formula & symmetry & system & theory & result \\
\hline
tetragonal ScTiO & No. 129 & neutral O self-interstitial (O$_{i}$), 24-atom simulation cell, with respect to the elemental phases & SevenNet-0 (machine-learned potential) & defect formation energy -5.3 eV \\
Rh2Ga5 & C2/c & - & HISS & density of states within about 0.4 eV of the Fermi level 0.170 states/eV per atom \\